Calculated properties

At the r2SCAN+U level, inverse weberite MnVF5·2H2O shows a modulus of rigidity (G) of 27.8 GPa, an elastic modulus of 71.8 GPa, a Poisson's ratio ν of 0.29, a ρ_calc of 2.86 g/cm3, a bulk modulus B of 53.2 GPa and an A^U of 0.42.